Calculated properties

| Formula | Symmetry | Case | Functional | Remark | Result | experimental value |
|---|---|---|---|---|---|---|
| In5AlP4Sb2 | P3m1 | - | HSE06 | doubtful: it includes the strain energy of another functional's geometry | E_f -0.3 eV per atom | - |
| Pd3HfSe5 | R3 | - | PBEsol | - | density of states within about 0.2 eV of the Fermi energy 0.270 states/eV per atom; G_VRH 35.10 GPa; VRH-averaged elastic modulus E 94.13 GPa; elastic stiffness constant C11 163.2 GPa; elastic stiffness constant C12 79.31 GPa; elastic stiffness constant C13 83.86 GPa | - |
| Cd3GeN | Pm-3m | - | PET-MAD-S 1.6 (machine-learned potential) | - | bulk modulus B_0 83 GPa | - |
| PtCuAgZn | P4mm | - | r2SCAN | - | (ρλ)_ab 10.36 10⁻¹⁶ Ω m²; (ρλ)_c 10.45 10⁻¹⁶ Ω m² | - |
| ordered Mg0.25Zn0.75Se | P-43m | - | PET-OMat-S (machine-learned potential) | - | Tr(κ_L)/3 at 300 K 10.91 W/m·K; mean κ_lat of the monoisotopic crystal at T = 300 K 11.47 W/m·K | - |
| Mo2SSe2Te | P3m1 | keeping the Sn2SSe2Te lattice | r2SCAN+rVV10 | - | avg. NN distance r_NN 2.604 Å; average Mo-site bond length (6 nearest neighbors) 2.643 Å | - |
| kawazulite (Bi2Te2Se) | - | sheared by +5.4% between the [11-20] and [1-100] axes | HLE17 | - | calculated E_gap 0.6 eV | unstrained Bi2Te2Se (R-3m): band gap 0.29 eV (maximum of Bi2Te3-Bi2Se3 alloy series, near this composition) |
| ordered Zn0.5Hg0.5S | Pmn2_1 | - | vdW-DF3-opt2 | - | m_e* 0.15 m₀ | - |